First-principles data

We ran mBEEF on cubic Y$_{2}$MnS$_{4}$ in Fd-3m and found that its volume is 24.7 Å^3/atom.
We ran DFT (r2SCAN) on tetragonal Pb$_{5}$Bi$_{2}$OSe in P4/mmm and found that its formation energy is -0.31 eV/atom.
We ran BLYP on tetragonal Mg$_{3}$NbAu$_{4}$ in P4/mmm and found that its N(E) within ~0.2 eV of E$_{F}$ is 0.458 states/eV per atom.
When PtNi3 in I4/mmm (spins ferromagnetic) is calculated with DFT (PBEsol), the formation energy is -0.07 eV/atom.
When trigonal Cd$_{2}$ZnS$_{2}$Se in P3m1 (pressurized to 3 GPa) is calculated with Stillinger-Weber (force field), the volume is 23.0 Å^3/atom.
When rhombohedral Hg$_{4}$ZnTe$_{5}$ in R-3m is calculated with DFT (r2SCAN), the formation energy is -0.07 eV/atom.
We ran PET-OMat-S (machine-learned potential) on triclinic WSeTe in P1 (remark: doubtful: it includes the strain energy of another functional's geometry) and found that its formation energy is -0.26 eV/atom.
We ran DFT (r2SCAN) on tetragonal Ti$_{3}$RuCoCu in I4/mmm (I4/mmm-ordered, unlike-pair fraction 80%) and found that its net magnetic moment μ is 0.09 μB per atom.